Calculated properties

Crystal  Symmetry  System  Functional  Remark  Result
monoclinic HfO2  P21/c  W on Hf's site next to interstitial O  HSE  -  E_bind (positive if bound) for E_F = E_v + E_g/2 1.19 eV; E_bind (positive if bound) for neutral defects 2.53 eV
cubic Zn3BeTe4  P-43m  Te self-interstitial (Te_i)  r2SCAN+rVV10 with HSE06 band edges  -  no. of unpaired electrons for defect charge +1 1; no. of unpaired electrons for defect charge 0 0.00; no. of unpaired electrons for defect charge -2 0.00
orthorhombic HgZnS2  Pmn21  La at the Hg position (La_Hg)  HSE  -  (+/0) charge transition level above the VBM 1.48 eV; (+/0) charge transition level below the CBM 0.01 eV
monoclinic As2Se3  P21/c  Se on As's site, site 4e at 0.37 0.2 0.76  DD-RSH-CAM  -  zero-phonon line for hole capture in charge state -1 1.14 eV; d_FC (hole capture, initial charge state -1) 0.46 eV; avg. phonon energy (h⁺ capture at q = -1) 14 meV; lower bound on the HR factor for hole capture at charge -1 33.9; classical barrier height E_b for nonradiative h⁺ capture at q = -1 0.24 eV; PL band maximum ħω_max for radiative capture of a VBM hole in charge state -1 0.67 eV
orthorhombic rubidium cadmium chloride  Pnma  Cd antisite on the Rb site (Cd_Rb)  HSE  -  (+/0) charge transition level above the VBM 3.75 eV; (+/0) charge transition level below the CBM 1.37 eV; (0/-) charge transition level above the VBM 3.99 eV; (0/-) charge transition level below the CBM 1.13 eV
MgZn7O8  Cm  Mg and Zn on each other's sites, charge: 0  r²SCAN  -  antisite pair formation energy (nearby sites) 0.00 eV
(010) monoclinic Ba2TiOF6 surface  Cc  top layer F, then BaF, from the bulk band edges  r²SCAN  -  conduction band minimum below the vacuum level 3.22 eV
AlAs0.892P0.108  F-43m  random substitutional alloy  r²SCAN  -  E_mix 1.9 meV atom⁻¹; interaction parameter Ω 0.040 eV per shared site; crystallographic density D_x 3.57 g/cc; volume in excess of the Vegard's law prediction -0.1 %
(10-110) rhombohedral TlNdTe2 surface  R-3m  top layer Te, then TlNd, from the bulk band edges  HSE  4f levels left out  valence band maximum below the vacuum level 4.31 eV
scheelite lanthanum niobate  -  W at the Nb position (W_Nb)  HSE  -  (+/0) charge transition level above the VBM 4.29 eV; (+/0) charge transition level below the CBM 1.49 eV
(10-11) rhombohedral Mo6SbS8 surface  R-3  top layer S, then MoS and, on the other side, top layer Sb, then S  r²SCAN  -  averaged surface energy E_surf 0.44 J/m^2; azimuthally averaged mean surface stress (tensile > 0) -0.5 N/m
AgPtTeO6  C2/c  (112) surface, ending in 2 O over 2 O and PtTe, from the bulk band edges  r²SCAN  -  valence band maximum below the vacuum level 6.64 eV